Calculated properties

Compound	System	Method	Remark	Result
atomic S on the ferromagnetic Ni(111) surface	2.1 S atoms/nm², most stable site	r²SCAN+rVV10 on rescaled rev-vdW-DF2 geometries	the same calculation in rev-vdW-DF2 missed its lab check on pure metals	energy change on adsorbing one sulfur atom from gaseous H2S, leaving H2 in the gas phase (negative if energy is released) -2.13 eV
atomic H on the Mo/Si-terminated tetragonal MoSi2(110) surface	1.9 H atoms/nm², most stable site	RPBE on rescaled rev-vdW-DF2 geometries	the same calculation in rev-vdW-DF2 missed its lab check on pure metals	E_ads(H) vs. ½ H2(g) (exothermic if < 0) -0.13 eV
one CO2 molecule on free-standing monolayer h-BN with a triangular 16-atom hole (ten B and six N) whose 12 rim atoms are replaced by O	relaxed defect not equivalent on both faces, the upper face chosen by convention	HSE06-D3(BJ) on r²SCAN+rVV10 geometries	r2SCAN+rVV10 missed its lab check on the few such cases measured	adsorption energy (in its physisorption well on the way in from above, negative if bound) -0.243 eV
one H2 molecule on free-standing graphene with a divacancy whose 4 rim atoms each carry one H	-	RPBE-D3(0) on r²SCAN+rVV10 geometries	r2SCAN+rVV10 missed its lab check on the few such cases measured	adsorption energy E_ads in the physisorbed state (negative when bound) -0.079 eV
one Kr atom on free-standing monolayer h-BN with a 16-atom hole (four rings, fused as in pyrene) whose 10 rim atoms each carry one H	relaxed defect not equivalent on both faces, the upper face chosen by convention	HSE06-D3(BJ) on r²SCAN+rVV10 geometries	r2SCAN+rVV10 missed its lab check on the few such cases measured	adsorption energy (in its physisorption well on the way in from above, negative if bound) -0.159 eV
atomic N on the Si-terminated C49-TiSi2(021) surface	axes a < c < b, 1.2 N atoms/nm², most stable site	RPBE on rescaled rev-vdW-DF2 geometries	the same calculation in rev-vdW-DF2 missed its lab check on pure metals; the real surface would probably be partly covered by its own adatoms	adsorption energy of N relative to gas-phase NH3 − 3/2 H2 (negative = exothermic) -0.01 eV
bare InAs(111)B surface in its (2×2) phase	reaction InCl(g) → InCl* (adsorption of a growth species), 1.92 nm² simulation cell	HSE06-D3(BJ)//r²SCAN+rVV10	not checked against measurements	adsorption energy Ead (more negative means stronger binding) -1.07 eV
C/W(100)	most favorable site, 1.2 C atoms nm⁻²	rev-vdW-DF2	this method missed its lab check on pure metals	formation energy of adsorbed carbon from CH4(g) with 2 H2(g) as byproduct (negative means exothermic) -0.31 eV
atomic C on the Mo(111) surface	1.9 C atoms/nm², most stable site	rev-vdW-DF2	this method missed its lab check on pure metals	formation energy of adsorbed carbon from CH4(g) with 2 H2(g) as byproduct (negative means exothermic) 1.17 eV
atomic S on the Si/Ti-terminated Ti5Si3(0001) surface	2.1 S atoms/nm², most stable site	RPBE on rescaled rev-vdW-DF2 geometries	the same calculation in rev-vdW-DF2 missed its lab check on pure metals	energy change on adsorbing one sulfur atom from gaseous H2S, leaving H2 in the gas phase (negative if energy is released) -2.68 eV
atomic P on the Ru(10-10) surface	1.4 P atoms/nm², most stable site	BEEF-vdW on rescaled rev-vdW-DF2 geometries	the same calculation in rev-vdW-DF2 missed its lab check on pure metals	adsorption energy of P relative to gas-phase PH3 − 3/2 H2 (negative = exothermic) -2.44 eV
InN (000-1) surface, 2×2, In adatoms, otherwise adsorbate-free	reaction InCH3(g) → InCH3* (adsorption of a growth species), 1.30 nm² simulation cell	rev-vdW-DF2//r²SCAN+rVV10	not checked against measurements; a bond of the slab itself opens	adsorption energy Ead (more negative means stronger binding) -3.15 eV